Simulation summary

With transition-state theory on ωB97M-V//r2SCAN+rVV10, we obtain for the reaction SiCl4 → SiCl3* + Cl* (opening one of the surface's Si-O bonds) on amorphous SiO2 after drying, with exposed, strained Si and a free OH coverage of 1.4 per nm² (1.45 nm² surface unit cell, gas-phase pressure of 10 Pa) (remark: r2SCAN+rVV10 missed its lab check on sticking probabilities; one patch of a glass that a learned potential made; the product can fall back, so it assumes a further step that takes 1 s; the slab has a lower form) a log10 of the net rate per site in s⁻¹, ignoring competing reactions (150 °C) of -1.9, a log10 of the net rate per site in s⁻¹, ignoring competing reactions (250 °C) of -1.6, a log10 of the net rate per site in s⁻¹, ignoring competing reactions (350 °C) of -1.8 and a log10 of the net rate per site in s⁻¹, ignoring competing reactions (450 °C) of -3.1.

Calculations on a Na_C center in zinc-blende SiC (q = +3, Na relaxed off-site, no electron–phonon scattering) with PBEsol (partly with r2SCAN force constants) + T-matrix and Boltzmann transport (remark: the same calculation in r2SCAN missed its lab check on dopants that give free carriers; the defect's scattering is probably a little low; from a small supercell, whose images affect the defect strongly; rough, as a distortion around the defect is nearly unstable) yield a threshold defect concentration (lowering the lattice thermal conductivity at 300 K by 10%) of 2.7e+18 cm⁻³ and a threshold defect concentration (lowering the lattice thermal conductivity at 300 K by 50%) of 3.6e+19 cm⁻³.